Q: What does HSE06-D3(BJ)//r2SCAN+rVV10 give for the reaction O-SiHMe(OEt)* + H2O → O-SiHMe(OH)* + EtOH (co-reactant's ligand exchange; following O-H* + SiHMe(OEt)2 → O-SiHMe(OEt)* + EtOH; the grafted Si is bonded to one O of the surface) on amorphous SiO2 with 4.1 OH/nm² (1.45 nm² simulation cell) (remark: not checked against measurements; one patch of a glass that a learned potential made)?
A: The pre-reaction adsorption energy, negative when bound is -0.47 eV, the ΔE_rxn from the separated reactants to the separated products is 0.28 eV, the ΔE_rxn from the separated reactants to the separated products, at the most favourable site found is 0.22 eV, the energy change from separated reactants to products still adsorbed on the surface is -0.23 eV and the desorption energy of the gas-phase product is 0.51 eV.

Task: estimate the PBE0-D3(BJ) result for the gas-phase reaction SeMe(OEt) → SeMe + OEt.
Answer: R(Se-O_LG) in the reactant, LG = leaving group 1.796 Å, Σ(Wiberg-Mayer bond orders) to the leaving ligand 0.87, relaxed force constant of the cleaved bond, before cleavage 346 N/m, Bader fragment charge of the leaving ligand before dissociation -0.49 e and D_e (frozen fragment geometries) 245 kJ mol⁻¹

Q: What does PBEsol give for interstitial O at the coincidence interface of Si-terminated CoSi2(111) with bcc Ta(110) (areal solute density 1/1.22 nm⁻², commensurate 5:8 surface cells, θ = 24.7°, ε(Ta) = 0.5%, -1.5%) (remark: the same calculation in r2SCAN missed its lab check; an idealized interface, with no sites tried inside the Ta; the conductor would break within itself first)?
A: The free-surface minus interface segregation energy per solute atom (Rice-Wang, negative = embrittling), with the solute on the CoSi2 fracture surface is 1.24 eV.

Task: estimate the HISS result for Tc on the Ga site in monoclinic Ga2O3 (Ga site surrounded by 6 O atoms averaging 2.00 Å away, m_tot(q = +2) = 2 μB, m_tot(q = +1) = 3 μB) (remark: such values missed their lab check).
Answer: vertical emission energy for radiative electron capture at charge state +2 3.17 eV and vertical defect-to-conduction-band transition energy, initial charge +1 5.33 eV

Task: estimate the r2SCAN on HSE06 geometries result for Fe on the Si site in beta-Si3N4 (space group P63/m, No. 176) (charge -1, spin 5/2, about Cs symmetry, nucleus: N with 2 Si at 1.68 Å and 1 Fe at 1.89 Å, 1.89 Å from the atom with the most spin, mean of 2 alike) (remark: in a test radical the isotropic part was over 25% off the all-electron value).
Answer: isotropic hyperfine parameter A_iso of ¹⁴N 4.76 MHz and b(¹⁴N) in A∥ = a + 2b -0.84 MHz

Q: What does rev-vdW-DF2//r2SCAN+rVV10 give for the reaction BH3(g) → BH2* + H* (dissociative adsorption; BH2 goes to the Ge atom and H to the Ga atom) at the two atoms of one dimer (bare Ge and bare Ga) on clean Ge(001)-2×1 (2.56 nm² cell) (remark: not checked against measurements)?
A: The pre-reaction adsorption energy, negative when bound is -1.28 eV, the reaction energy relative to the separated reactants is -0.73 eV and the E(product, best site found) − E(separated reactants) is -1.21 eV.

Q: What does RPBE + transition-state theory with a kT/h prefactor give for an O vacancy near the interface of nitrided SiO2 on Si(001) (0.2 Å into the amorphous SiO2 from interface 1, total charge 0, reaction: Si-Si + H2 → Si-H + H-Si) (remark: one path at one site in one model; an end point may not be fully relaxed; not checked against measurements)?
A: The log10(k_forward [s⁻¹]), ZPE included, at 125 °C is -3.0, the log10(k_forward [s⁻¹]), ZPE included, at 400 °C is 3.7, the log10 of the reverse-reaction rate per second with zero-point vibrational energy correction, 125 °C is -4.7 and the log10 of the reverse-reaction rate per second with zero-point vibrational energy correction, 400 °C is 2.7.

Q: What does r2SCAN+rVV10 give for planar-constrained hexagonal h-GaN with 4.17% of the cations replaced by B (in-plane cell vectors of the wurtzite phase's (0001) plane scaled by +1% biaxial strain, one special quasi-random Ga46B2N48 cell) (remark: not checked against measurements)?
A: The total energy difference with respect to the wurtzite-phase film is 496.5 meV per formula unit.

Task: estimate the harmonic transition-state theory on optB88-vdW//rev-vdW-DF2 result for the reaction Ru(CH2CHCHCH2)(PhEt)* → Ru(CH2CHCHCH2)* + PhEt* on Ru(10-15) (PhEt: ethylbenzene) (remark: the same calculation in rev-vdW-DF2 missed its lab check on barriers; the path may rise further; only an estimate, as no saddle converged).
Answer: log10 of the rate constant of the forward reaction in s⁻¹ at 200 °C 11.4, log10 of the rate constant of the forward reaction in s⁻¹ at 300 °C 11.6, log10 of the rate constant of the forward reaction in s⁻¹ at 400 °C 11.7, log10 of the reverse rate constant in s⁻¹ at 300 °C, per site at unit coverages -1.1 and log10 of the reactive uptake coefficient per gas-surface collision at T = 300 °C 0.0

Task: estimate the r2SCAN-D4//ωB97X-D3(BJ) result for the gas-phase ion-pair formation e⁻ + InMe(SiH3) → In(SiH3)⁺ + CH3⁻ + e⁻ (remark: not checked against measurements).
Answer: reaction threshold energy from thermochemistry at 0 K 8.45 eV

Task: estimate the RPA+rSE@PBEsol//r2SCAN+rVV10 result for InMe3 adsorbed on Si(111), with one H on each top Si atom (undissociated, 0.87 molecules/nm²) (remark: not checked against measurements).
Answer: adsorption energy, defined as E(adsorbate/surface) − E(surface) − E(free adsorbate) -0.40 eV

Task: estimate the PBEsol result for a free-standing 1.25 nm diameter [111] nanowire of Pt (space group Fm-3m) (55 atoms per repeat).
Answer: DOS at E_F 2.03 states/(eV atom)

Task: estimate the r2SCAN + Boltzmann transport with a constant mean free path result for fluorite-type AuIn2 (r2SCAN-optimized geometry) (remark: this method missed its lab check; the bands' parts of the mean Hall coefficient nearly cancel, so unequal scattering could change even its sign).
Answer: ordinary Hall coefficient for ω_cτ ≪ 1 at 295 K (R_H < 0 for electrons) 0.601 ×10⁻¹⁰ m³/C

Q: What does harmonic transition-state theory on r2SCAN+rVV10//rev-vdW-DF2 give for the reaction SiClF* → SiCl* + F* on Si-terminated C54-TiSi2(111) precovered with 17.6 Si per nm² (1.36 nm² cell) (remark: the same calculation in rev-vdW-DF2 missed its lab check on clean surfaces' barriers; the surface itself rearranges; the layer rearranges into a lower form than its reference; an adsorbed state may be short-lived; the layer has a lower arrangement that the search missed; the search may have missed a lower arrangement of the layer)?
A: The log10 of the reverse rate constant in s⁻¹ at 300 °C, per site at unit coverages is 5.6.

Task: estimate the PBE0-D3(BJ)//ωB97X-D3(BJ) result for the gas-phase dissociative ionization e⁻ + Cu(NMe2)2 → Cu(NMe2) + NMe2⁺ + 2 e⁻ (remark: not checked against measurements; a ground state's spin is unsure; the ion is taken intact, though it has a lower isomer).
Answer: reaction threshold energy from thermochemistry at 0 K 11.35 eV

Task: estimate the B2GP-PLYP-D3(BJ)//ωB97X-D3(BJ) result for the gas-phase bond fission of GeBrI2 yielding GeBrI + I (remark: not checked against measurements).
Answer: energy required to break the bond at T = 0 K 1.03 eV